Computed values

When MgSiO3 (enstatite, Pbca) is measured, the band gap is 8.8 eV (300 K, normal-incidence specular reflectance). With HSE, we obtain for ilmenite-type magnesium metasilicate a calculated widest band gap in the vicinity of the Fermi level of 8.185 eV and a calculated E_LUMO − E_HOMO of 8.185 eV.